Calculated properties

Pb₇S₃Se₄ (Cm, no. 8), chlorine dopant on a selenium site (Cl_Se) (site 1 of 4), 1/12 substitution; DFT (PBEsol); calculated gap between the highest occupied and lowest unoccupied levels 0.000 eV
Pd₂Al (Pnma, no. 62), manganese dopant on an aluminum site (Mn_Al), 1/8 substitution; AM05 (remark: doubtful: it includes the strain energy of another functional's geometry); substitution energy 1.99 eV